{"compound": "Mg5Zn", "space_group": "Amm2", "system": "+2% biaxial strain in the (100) plane", "method": "DFT-PBEsol", "DOS near E_F (about ±0.2 eV) [states/eV per atom]": 0.351, "energy difference ΔE with respect to the unstrained lattice [meV/atom]": 4.600, "average in-plane normal stress (+ tensile, − compressive) [GPa]": 1.684}
{"compound": "VPd7Ge2", "space_group": "I4/mmm", "method": "MACE-MPA-0 (machine-learned potential)", "frequency of the lowest Γ-point optical mode (negative values denote imaginary frequencies) [cm-1]": 73.10}
{"compound": "C15 PuNi2", "space_group": "Fd-3m, no. 227", "method": "DFT-r2SCAN", "ΔE_f [eV/atom]": -0.30}
{"compound": "Hf3Rh", "space_group": "Cmcm, no. 63", "system": "on the lattice of Ti3Rh", "method": "DFT-PBEsol", "DOS near E_F (about ±0.2 eV) [states/eV per atom]": 0.793, "G_Hill [GPa]": 85.46, "E_Hill [GPa]": 234.0, "VRH Poisson's ratio": 0.369, "aggregate compressional wave velocity V_P [km s⁻¹]": 4.859, "transverse sound velocity v_t of the polycrystalline aggregate [km s⁻¹]": 2.212}
{"compound": "MnZn2InN", "space_group": "P4/mmm", "method": "MACE-MPA-0 (machine-learned potential)", "frequency of the lowest Γ-point optical mode (negative values denote imaginary frequencies) [cm-1]": -101.6}
{"compound": "Ag3Pd5", "space_group": "Cm, no. 8", "method": "rev-vdW-DF2", "remark": "doubtful: it includes the strain energy of another functional's geometry", "configurational energy (Imm2 ordering taken as zero) [meV/atom]": -5.058}
{"compound": "Ti6AlGa2N3", "space_group": "C2/m, no. 12", "system": "C2/m order with 33% unlike pairs", "method": "DFT-PBEsol", "DOS near E_F (about ±0.4 eV) [states/eV per atom]": 0.461, "energy relative to the C2/m ordering with 67% unlike pairs [meV/atom]": -1.056}
{"compound": "YTiAu6", "space_group": "Pmm2, no. 25", "method": "DFT-r2SCAN", "ΔE_f [eV/atom]": -0.55}
{"compound": "Ag3Cu5", "space_group": "Cm, no. 8", "system": "on the lattice of Ag3Al5", "method": "DFT-PBEsol", "DOS near E_F (about ±0.2 eV) [states/eV per atom]": 0.308}
{"compound": "V5Ga4", "space_group": "I4/mmm", "method": "PET-OMat-S (machine-learned potential)", "single-crystal elastic constant C44 [GPa]": 73.29, "VRH Poisson's ratio": 0.329, "aggregate compressional wave velocity V_P [km s⁻¹]": 5.281, "transverse sound velocity v_t of the polycrystalline aggregate [km s⁻¹]": 2.665, "Debye temperature Θ_D from the average sound velocity [K]": 366.4}
{"compound": "BeO", "space_group": "P42/mnm", "system": "-0.5% biaxial strain in the (001) plane", "method": "Tersoff (force field)", "remark": "without LO-TO splitting", "top zone-centre optical mode [cm-1]": 2018, "measured": "unstrained BeO (bromellite, P63mc): highest zone-centre phonon 1097 cm⁻¹ (Raman)"}
{"compound": "NaNi2Ga", "space_group": "P63/mmc", "method": "DFT-HSE06", "single-crystal elastic constant C33 [GPa]": 43.59, "single-crystal elastic constant C44 [GPa]": 8.66, "VRH Poisson's ratio": 0.238}